{"formula": "rhombohedral Al2 La1 O6 Y1", "sg": "R32", "xc": "GGA-PBEsol", "lowest optical-branch frequency at the BZ center (negative for an imaginary mode) [1/cm]": -85.77}
{"formula": "monoclinic Cu7 In1 O4", "sg": "C2/m", "case": "(001) plane strained biaxially by +0.75%", "xc": "GGA-PBEsol", "lowest optical-branch frequency at the BZ center (negative for an imaginary mode) [1/cm]": 33.05}
{"formula": "rhombohedral Mg2 O6 Si1 Ti1", "sg": "R3", "case": "+3% [0001] uniaxial strain", "xc": "MACE-MPA-0 (machine-learned potential)", "lowest optical-branch frequency at the BZ center (negative for an imaginary mode) [1/cm]": 203.8}
{"formula": "tetragonal Rh1 Ru2 Ta1", "sg": "P4/mmm", "xc": "GGA-PBEsol", "lowest optical-branch frequency at the BZ center (negative for an imaginary mode) [1/cm]": 131.6}
{"formula": "Y2In3BAs6", "sg": "Cm", "xc": "PET-OMat-S (machine-learned potential)", "lowest optical-branch frequency at the BZ center (negative for an imaginary mode) [1/cm]": -88.46}
{"formula": "trigonal Al3 As2 P1", "sg": "P3m1", "xc": "r2SCAN+rVV10", "lowest optical-branch frequency at the BZ center (negative for an imaginary mode) [1/cm]": 71.60}
{"formula": "CoPdGeSi", "sg": "P21", "xc": "PET-OMat-S (machine-learned potential)", "lowest optical-branch frequency at the BZ center (negative for an imaginary mode) [1/cm]": 95.47}
{"formula": "Cs2SnF6", "sg": "Fm-3m", "xc": "DFT-LDA", "lowest optical-branch frequency at the BZ center (negative for an imaginary mode) [1/cm]": 71.72}
{"formula": "3R-TaS2", "xc": "r2SCAN+D3(BJ)", "lowest optical-branch frequency at the BZ center (negative for an imaginary mode) [1/cm]": 232.5}
{"formula": "orthorhombic Fe1 Se1 Te1", "sg": "Pmn2_1", "case": "+1.5% [010] uniaxial strain, lateral dimensions fixed", "xc": "GGA-PBE", "lowest optical-branch frequency at the BZ center (negative for an imaginary mode) [1/cm]": 119.9}
{"formula": "SnSi3", "sg": "R3m", "case": "on the lattice of GeSi3", "xc": "PET-OMat-S (machine-learned potential)", "lowest optical-branch frequency at the BZ center (negative for an imaginary mode) [1/cm]": 40.34}
{"formula": "cubic Pt1 Sb1 Y1", "sg": "F-43m", "case": "(001) plane strained biaxially by -1%", "xc": "GGA-PBEsol", "lowest optical-branch frequency at the BZ center (negative for an imaginary mode) [1/cm]": 134.1}
{"formula": "cubic Dy1 O6 Pb1 Sb1 Sr1", "sg": "F-43m", "xc": "SevenNet-0 (machine-learned potential)", "lowest optical-branch frequency at the BZ center (negative for an imaginary mode) [1/cm]": -163.9}
{"formula": "MoW2S9", "sg": "Cmmm", "xc": "PET-OMAD-S (machine-learned potential)", "lowest optical-branch frequency at the BZ center (negative for an imaginary mode) [1/cm]": -128.9}
{"formula": "cubic Ba1 Hg3", "sg": "Pm-3m", "xc": "PET-OMAD-S (machine-learned potential)", "lowest optical-branch frequency at the BZ center (negative for an imaginary mode) [1/cm]": 15.26}
{"formula": "NiRuAl6", "sg": "P-6m2", "xc": "PET-OMat-S (machine-learned potential)", "lowest optical-branch frequency at the BZ center (negative for an imaginary mode) [1/cm]": 94.18}
{"formula": "AlCu", "sg": "P-6m2", "case": "+0.8% biaxial strain in the (0001) plane", "xc": "vdW-DF2", "lowest optical-branch frequency at the BZ center (negative for an imaginary mode) [1/cm]": 143.2}
{"formula": "rhombohedral Mn1 O8 Pb3 V1", "sg": "R3m", "xc": "SevenNet-0 (machine-learned potential)", "lowest optical-branch frequency at the BZ center (negative for an imaginary mode) [1/cm]": -123.3}
{"formula": "cubic Cl6 K1 Li1 Mo1", "sg": "F-43m", "xc": "SevenNet-l3i5 (machine-learned potential)", "lowest optical-branch frequency at the BZ center (negative for an imaginary mode) [1/cm]": -201.2}
{"formula": "trigonal ordered Ge0.5Si0.5N", "sg": "P3m1", "xc": "PBE+D3(BJ)", "lowest optical-branch frequency at the BZ center (negative for an imaginary mode) [1/cm]": 146.9}
{"formula": "Na4MnTe2Cl2", "sg": "I4/mmm", "xc": "SevenNet-l3i5 (machine-learned potential)", "remark": "not the ground state", "lowest optical-branch frequency at the BZ center (negative for an imaginary mode) [1/cm]": -38.07}
{"formula": "S1 Se1 W1", "case": "isolated sheet, strained +1.6% along both in-plane axes", "xc": "r²SCAN", "lowest optical-branch frequency at the BZ center (negative for an imaginary mode) [1/cm]": 200.2}
{"formula": "monoclinic ordered Ga0.5Al0.5P0.25Sb0.75", "sg": "Pm", "case": "+2.25% biaxial strain parallel to (001), zero out-of-plane strain", "xc": "MACE-MPA-0+D3(BJ) (machine-learned potential)", "lowest optical-branch frequency at the BZ center (negative for an imaginary mode) [1/cm]": 52.82}
{"formula": "Rb3CuO2", "sg": "R-3c", "xc": "SevenNet-0 (machine-learned potential)", "lowest optical-branch frequency at the BZ center (negative for an imaginary mode) [1/cm]": 39.65}